Computed values

## O vacancy with added NH near the interface of Al2O3 on Al0.25Ga0.75N(0001), a-Al₂O₃/Al₀.₂₅Ga₀.₇₅N(0001) Ga-face, interface 1, 0.8 Å into the a-Al₂O₃
HSE06 results
remark: one site in one model; a nearby site is lower; a lower state of another sort isn't counted; a lower structure may be missing; not checked against measurements
passivation reaction energy (negative if exothermic) exchanging atoms with N2 molecules and H2 molecules (Fermi level at mid-gap of Al0.25Ga0.75N): -1.36 eV
passivation reaction energy (negative if exothermic) from NH3, releasing H2 (Fermi level at mid-gap of Al0.25Ga0.75N): -0.25 eV